First-principles data

PBEsol on HSE06 geometries run on 4H-silicon carbide (P6_3mc, hexagonal), scandium dopant on a silicon site adjacent to a scandium dopant on a silicon site, 4H polytype, charge -1, spin 1/2, on the quasi-cubic site of Si and the quasi-cubic site of Si, about C1 symmetry, nucleus: C with 4 Si at 1.87 to 1.90 Å, 2.92 Å from the atom with the most spin finished: isotropic ¹³C hyperfine coupling a = 6.80 MHz, axial ¹³C hyperfine coupling b (A∥ = a + 2b) = 2.05 MHz, net spin on the atom (in its Voronoi cell) = 0.018 electrons
PBEsol on HSE06 geometries run on C (Fd-3m), Ti on C's site, charge +1, spin 1/2, about C1 symmetry, nucleus: C with 4 C at 1.53 to 1.55 Å, 3.63 Å from the atom with the most spin finished: isotropic ¹³C hyperfine coupling a = 2.36 MHz, axial ¹³C hyperfine coupling b (A∥ = a + 2b) = 1.64 MHz, net spin on the atom (in its Voronoi cell) = 0.011 electrons
PBEsol on HSE06 geometries run on α-aluminum oxide, carbon dopant on an oxygen site adjacent to a lanthanum dopant on an aluminum site, charge -1, spin 1/2, about C1 symmetry, nucleus: C with 3 Al at 1.89 to 1.96 Å and 1 La at 2.32 Å, part of the defect and with the most spin finished: isotropic ¹³C hyperfine coupling a = 40.3 MHz, axial ¹³C hyperfine coupling b (A∥ = a + 2b) = 61.6 MHz, net spin on the atom (in its Voronoi cell) = 0.700 electrons
r2SCAN on HSE06 geometries run on monoclinic hafnia, carbon dopant on an oxygen site adjacent to an yttrium dopant on a hafnium site, charge 0, spin 1/2, on the O site with 3 Hf at a mean 2.08 Å, about C1 symmetry, nucleus: C with 1 O at 1.47 Å, 2 Hf at 2.14 to 2.23 Å and 1 Y at 2.83 Å, part of the defect and with the most spin (remark: in a test radical the isotropic part was over 25% off the all-electron value) finished: isotropic ¹³C hyperfine coupling a = 149 MHz, axial ¹³C hyperfine coupling b (A∥ = a + 2b) = 66.6 MHz